{"formula": "ThCr2Si2-type Co2Si2Sr", "case": "r2SCAN lattice parameters and atomic positions", "xc": "r²SCAN + Boltzmann transport with a constant mean free path", "remark": "this method missed its lab check; the mean Hall coefficient's sign depends on the scattering that is assumed; the bands' parts of the mean Hall coefficient nearly cancel, so unequal scattering could change even its sign", "weak-field ordinary Hall coefficient at 295 K with the magnetic field along the a axis [×10⁻¹⁰ m³/C]": 3.14, "normal Hall coefficient at 295 K in a weak magnetic field parallel to c (negative for n-type conduction) [×10⁻¹⁰ m³/C]": -8.03, "ordinary ⟨R_H⟩ (295 K, B → 0, orientation average) [×10⁻¹⁰ m³/C]": -0.584}
{"formula": "Cu4S3Tl", "sg": "P4/mmm", "case": "r2SCAN lattice parameters and atomic positions", "xc": "r²SCAN + Boltzmann transport with a constant relaxation time", "remark": "this method missed its lab check on Hall coefficients for a constant mean free path; so anisotropic that a polycrystal's value can lie far from the mean", "weak-field ordinary Hall coefficient at 295 K with the magnetic field along the a axis [×10⁻¹⁰ m³/C]": 1.93, "normal Hall coefficient at 295 K in a weak magnetic field parallel to c (negative for n-type conduction) [×10⁻¹⁰ m³/C]": 4.58, "ordinary ⟨R_H⟩ (295 K, B → 0, orientation average) [×10⁻¹⁰ m³/C]": 2.81}
{"formula": "MgAuGa", "sg": "P-62m", "case": "r2SCAN structure", "xc": "r²SCAN + spin-orbit coupling + Boltzmann transport with a constant relaxation time", "remark": "the same calculation in r2SCAN missed its lab check on Hall coefficients for a constant mean free path; the mean Hall coefficient's sign depends on the scattering that is assumed", "weak-field ordinary Hall coefficient at 295 K with the magnetic field along the a axis [×10⁻¹⁰ m³/C]": 0.865, "normal Hall coefficient at 295 K in a weak magnetic field parallel to c (negative for n-type conduction) [×10⁻¹⁰ m³/C]": 4.44, "ordinary ⟨R_H⟩ (295 K, B → 0, orientation average) [×10⁻¹⁰ m³/C]": 2.06}
{"formula": "Li2ZnSi", "sg": "P63/mmc", "case": "r2SCAN structure", "xc": "LAK + Boltzmann transport with a constant mean free path", "remark": "the same calculation in r2SCAN missed its lab check; so anisotropic that a polycrystal's value can lie far from the mean", "weak-field ordinary Hall coefficient at 295 K with the magnetic field along the a axis [×10⁻¹⁰ m³/C]": -24.7, "normal Hall coefficient at 295 K in a weak magnetic field parallel to c (negative for n-type conduction) [×10⁻¹⁰ m³/C]": 29.2, "ordinary ⟨R_H⟩ (295 K, B → 0, orientation average) [×10⁻¹⁰ m³/C]": -6.71}
{"formula": "A15 Zr3Au", "sg": "Pm-3n", "case": "r2SCAN structure", "xc": "r²SCAN + Boltzmann transport with a constant mean free path", "remark": "this method missed its lab check; the mean Hall coefficient's sign depends on the scattering that is assumed; the bands' parts of the mean Hall coefficient nearly cancel, so unequal scattering could change even its sign", "weak-field ordinary Hall coefficient at 295 K [×10⁻¹⁰ m³/C]": 0.251}
{"formula": "kotulskite (palladium monotelluride)", "sg": "P6_3/mmc", "xc": "r²SCAN + Boltzmann transport with electron-phonon scattering", "remark": "this method missed its lab check on Hall coefficients for a constant mean free path; may not be converged", "weak-field ordinary Hall coefficient at 295 K with the magnetic field along the a axis [×10⁻¹⁰ m³/C]": 1.36, "normal Hall coefficient at 295 K in a weak magnetic field parallel to c (negative for n-type conduction) [×10⁻¹⁰ m³/C]": -1.81, "ordinary ⟨R_H⟩ (295 K, B → 0, orientation average) [×10⁻¹⁰ m³/C]": 0.305, "phonon-limited μ_H at 295 K (from directional averages) [cm² V⁻¹ s⁻¹]": 1.0}
{"formula": "B5Ca2Os3", "sg": "C2", "case": "r²SCAN geometry, b < c < a setting", "xc": "r²SCAN + Boltzmann transport with a constant mean free path", "remark": "this method missed its lab check; the mean Hall coefficient's sign depends on the scattering that is assumed", "ordinary ⟨R_H⟩ (295 K, B → 0, orientation average) [×10⁻¹⁰ m³/C]": -0.484}
{"formula": "CaCu2Ge2", "sg": "I4/mmm", "case": "r2SCAN lattice parameters and atomic positions", "xc": "LAK + Boltzmann transport with a constant relaxation time", "remark": "the same calculation in r2SCAN missed its lab check on Hall coefficients for a constant mean free path", "weak-field ordinary Hall coefficient at 295 K with the magnetic field along the a axis [×10⁻¹⁰ m³/C]": 0.530, "normal Hall coefficient at 295 K in a weak magnetic field parallel to c (negative for n-type conduction) [×10⁻¹⁰ m³/C]": -0.455, "ordinary ⟨R_H⟩ (295 K, B → 0, orientation average) [×10⁻¹⁰ m³/C]": 0.202}
{"formula": "Al5Br2La4", "sg": "Cmmm", "case": "r2SCAN-optimized geometry with lattice parameters c < a < b", "xc": "PBEsol + Boltzmann transport with a constant mean free path", "remark": "the same calculation in r2SCAN missed its lab check; so anisotropic that a polycrystal's value can lie far from the mean", "weak-field ordinary Hall coefficient at 295 K with the magnetic field along the a axis [×10⁻¹⁰ m³/C]": -7.14, "ordinary R_H at 295 K (H ∥ b, low-field limit, negative if electron-like) [×10⁻¹⁰ m³/C]": 0.395, "normal Hall coefficient at 295 K in a weak magnetic field parallel to c (negative for n-type conduction) [×10⁻¹⁰ m³/C]": -3.99, "ordinary ⟨R_H⟩ (295 K, B → 0, orientation average) [×10⁻¹⁰ m³/C]": -3.58}
{"formula": "HfLa3Sb5", "sg": "P6_3/mcm", "case": "r2SCAN lattice parameters and atomic positions", "xc": "r²SCAN + Boltzmann transport with a constant mean free path", "remark": "this method missed its lab check; without dispersion, so weakly bound layers or chains may lie too far apart; may not be converged; so anisotropic that a polycrystal's value can lie far from the mean", "weak-field ordinary Hall coefficient at 295 K with the magnetic field along the a axis [×10⁻¹⁰ m³/C]": 14.7, "normal Hall coefficient at 295 K in a weak magnetic field parallel to c (negative for n-type conduction) [×10⁻¹⁰ m³/C]": 2.19, "ordinary ⟨R_H⟩ (295 K, B → 0, orientation average) [×10⁻¹⁰ m³/C]": 10.5}
{"formula": "CGeTi2 MAX phase", "case": "r2SCAN lattice parameters and atomic positions", "xc": "r²SCAN + Boltzmann transport with a constant relaxation time", "remark": "this method missed its lab check on Hall coefficients for a constant mean free path; a component's sign depends on the scattering that is assumed", "weak-field ordinary Hall coefficient at 295 K with the magnetic field along the a axis [×10⁻¹⁰ m³/C]": -3.77, "normal Hall coefficient at 295 K in a weak magnetic field parallel to c (negative for n-type conduction) [×10⁻¹⁰ m³/C]": -1.10, "ordinary ⟨R_H⟩ (295 K, B → 0, orientation average) [×10⁻¹⁰ m³/C]": -2.88}
{"formula": "TiS", "sg": "P-6m2", "xc": "PBEsol + Boltzmann transport with electron-phonon scattering", "remark": "the same calculation in r2SCAN missed its lab check on Hall coefficients for a constant mean free path", "weak-field ordinary Hall coefficient at 295 K with the magnetic field along the a axis [×10⁻¹⁰ m³/C]": 90.6, "normal Hall coefficient at 295 K in a weak magnetic field parallel to c (negative for n-type conduction) [×10⁻¹⁰ m³/C]": 44.6, "ordinary ⟨R_H⟩ (295 K, B → 0, orientation average) [×10⁻¹⁰ m³/C]": 75.3, "phonon-limited μ_H at 295 K (from directional averages) [cm² V⁻¹ s⁻¹]": 280}
{"formula": "CaPtSi", "sg": "P2_13", "case": "r2SCAN lattice parameters and atomic positions", "xc": "r²SCAN + spin-orbit coupling + Boltzmann transport with a constant mean free path", "remark": "the same calculation in r2SCAN missed its lab check", "weak-field ordinary Hall coefficient at 295 K [×10⁻¹⁰ m³/C]": 8.88}
{"formula": "Ni3Si5Y2", "sg": "Ibam", "case": "r2SCAN-optimized geometry with lattice parameters c < a < b", "xc": "LAK + Boltzmann transport with a constant relaxation time", "remark": "the same calculation in r2SCAN missed its lab check on Hall coefficients for a constant mean free path", "weak-field ordinary Hall coefficient at 295 K with the magnetic field along the a axis [×10⁻¹⁰ m³/C]": 7.96, "ordinary R_H at 295 K (H ∥ b, low-field limit, negative if electron-like) [×10⁻¹⁰ m³/C]": 9.37, "normal Hall coefficient at 295 K in a weak magnetic field parallel to c (negative for n-type conduction) [×10⁻¹⁰ m³/C]": 14.8, "ordinary ⟨R_H⟩ (295 K, B → 0, orientation average) [×10⁻¹⁰ m³/C]": 10.7}
{"formula": "CLu3Sn", "sg": "Pm-3m", "case": "r2SCAN lattice parameters and atomic positions", "xc": "LAK + Boltzmann transport with a constant relaxation time", "remark": "the same calculation in r2SCAN missed its lab check on Hall coefficients for a constant mean free path", "weak-field ordinary Hall coefficient at 295 K [×10⁻¹⁰ m³/C]": -6.63}
{"formula": "TaV2 Laves phase", "sg": "Fd-3m", "case": "r2SCAN lattice parameters and atomic positions", "xc": "LAK + Boltzmann transport with a constant relaxation time", "remark": "the same calculation in r2SCAN missed its lab check on Hall coefficients for a constant mean free path", "weak-field ordinary Hall coefficient at 295 K [×10⁻¹⁰ m³/C]": 2.72}